Calculated properties

Compound  Symmetry  System  Functional  Remark  Result
monoclinic Al2Ga3NP4 (010) surface  #8  3.7 Å thick  HISS  -  calculated minimum vertical band gap 3.417 eV
Cu2CdSiS4  Pmn21  Ta substituting for Cd, 1 in 4  GGA-PBEsol  -  substitution energy 2.48 eV
tetragonal BaIn2Y  #123  -  r2SCAN meta-GGA  -  E_f -0.59 eV per atom
rhombohedral Ni3Pt (11-20) surface  #166  3.9 Å thick  PBEsol+SOC  -  calculated energy gap 0.00 eV
Al5NP3As  Imm2  (100) surface, 7.5 Å film  HSE06 hybrid DFT  -  E_vac − E_CBM 3.94 eV
trigonal Ag3As2Ca3Sb  #157  -  HSE06 hybrid DFT  -  calculated gap between the highest occupied and lowest unoccupied levels 0.051 eV
cubic AuSbSr2  #225  neutral vacant gold site (VAu), 32-site supercell  HSE12s  doubtful  calculated widest DOS gap near the Fermi level EF 0.391 eV; net μ_spin per cell 1 Bohr magnetons
orthorhombic Al2Cu2InNi2  #38  -  GGA-PBEsol  -  DOS near EF (about ±0.4 eV) 0.366 states/eV per atom; Ni2Cu2Al3–Ni2Cu2In3 mixing energy (I4mm endmembers as reference) 41.31 meV/atom
Na2ThAs2  P-3m1  (10-11) surface, 10.3 Å film  HISS  -  ionization energy 4.92 eV
hexagonal Al3OsU2  #194  -  GGA-PBEsol  doubtful: the cell is unstable against strain in DFT  c11 48.16 GPa; c12 231.2 GPa; c13 91.17 GPa; c33 223.1 GPa; c44 51.31 GPa
tetragonal AlMn5Nb4  #123  -  GGA-PBEsol  -  E_f -0.16 eV per atom
Mg3CdSe4  P-43m  As substituting for Se, 1 in 16  HSE06 hybrid DFT  doubtful: a missing or small moment may come from starting with too little spin, or none  substitution energy 3.30 eV
tetragonal Te2Y (100) surface  #129  11.0 Å thick  GGA-PBEsol  -  γ_surf 0.55 J m-2
trigonal BaP2Pd2Sr  #164  selenium substituting for phosphorus (SeP), 1 of 8 replaced  BEEF-vdW  doubtful: it includes the strain energy of another functional's geometry  substitution energy -0.86 eV
SrLaTi2O6  I-42m  neutral La-on-Sr antisite, 40-atom cell  r2SCAN meta-GGA  -  average outward displacement of the defect's nearest neighbors -0.036 angstrom; maximum atomic displacement in the host lattice 0.060 angstrom
cubic RuW3  #223  niobium substituting for tungsten (NbW), 1 of 24 replaced  HSE03  -  DOS near EF (about ±0.4 eV) 0.807 states/eV per atom